Computed values

Crystal	Symmetry	Method	Remark	Magnetic moment per atom [μ_B/atom]
Mg30ZnFeO32	P4/mmm	r²SCAN+U	the magnetic order is undecided	0.1
orthorhombic LiO<sub>2</sub>	-	r²SCANh	-	0.0
La2WO6	P-62c	r²SCAN+U	-	0.0
orthorhombic Mg<sub>4</sub>STe<sub>3</sub>	Pmm2, orthorhombic	r²SCAN+rVV10	-	0.0
orthorhombic GaLiO<sub>13</sub>Sn<sub>2</sub>Ta<sub>2</sub>Zr	C222<sub>1</sub>, orthorhombic	HSE06	-	0.0
cubic Ni<sub>6</sub>PtSi	Fm-3m, cubic	r2SCAN	-	0.4
NiCu5Al4	R-3m	r2SCAN	-	0.0
triclinic B<sub>7</sub>Be<sub>3</sub>N<sub>7</sub>Te<sub>3</sub>	P-1, triclinic	r2SCAN	-	0.0